Simulation summary

Crystal	Space group	Method	Result
Na2Lu(CO3)2F	C2/c	r2SCAN	number of electrons in occupied 2p states per O atom 4.8; VBM-referenced center of mass of the occupied O 2p partial DOS -3.04 eV; number of electrons in occupied 2p states per F atom 5.6; VBM-referenced center of mass of the occupied F 2p partial DOS -3.75 eV
strontium scandium sulfide (SrSc$_{2}$S$_{4}$)	Pnma	r2SCAN	number of electrons in occupied 3d states per Sc atom 1.6; number of electrons in occupied 3p states per S atom 5.0; VBM-referenced center of mass of the occupied S 3p partial DOS -2.12 eV
Ta-Fe-Pt-Sn compound Ta$_{2}$FePtSn$_{2}$	I$\bar{4}$2d	r2SCAN	number of electrons in occupied 5d states per Ta atom 3.9; VBM-referenced center of mass of the occupied Ta 5d partial DOS -2.23 eV; number of electrons in occupied 3d states per Fe atom 7.0; VBM-referenced center of mass of the occupied Fe 3d partial DOS -1.35 eV; number of electrons in occupied 5d states per Pt atom 8.8; VBM-referenced center of mass of the occupied Pt 5d partial DOS -4.55 eV
silver hafnium fluoride (Ag$_{3}$HfF$_{9}$)	Cc	r2SCAN	number of electrons in occupied 4d states per Ag atom 9.5; VBM-referenced center of mass of the occupied Ag 4d partial DOS -1.77 eV; number of electrons in occupied 5d states per Hf atom 1.4; VBM-referenced center of mass of the occupied Hf 5d partial DOS -4.39 eV; number of electrons in occupied 2p states per F atom 5.6; VBM-referenced center of mass of the occupied F 2p partial DOS -3.45 eV